Calculated properties

Calculations on orthorhombic Ta3MoAu2 in Amm2, #38 with HSE06 (remark: doubtful: the cell and its end members may not have kept one structure) yield an energy of mixing from Ta2Au and Mo2Au in the Fmmm structure of -45.81 meV/atom.